compound & case & method & force pulling the S back (at 8.56 fs) [eV/Å] & force pulling the S back (at 18.58 fs) [eV/Å] & force pulling the S back (at 28.56 fs) [eV/Å] & force pulling the S back (at 42.61 fs) [eV/Å] & force pulling the S back (at 58.8 fs) [eV/Å] & force pulling the S back (at 76.29 fs) [eV/Å] \\
\hline
monolayer MoS2 with 5.7 O per nm² added & recoil ejection of S from the surface, kick along the outward normal to the S atom, which has 2 S-Mo and 1 S-S bonds to the surface and lies 4.55 Å below the highest atom, 1.40 nm² cell at 0 K, one trajectory after a recoil of 6.802 eV & r2SCAN molecular dynamics & 3.46 & 2.85 & 2.18 & 1.24 & 0.93 & 0.35 \\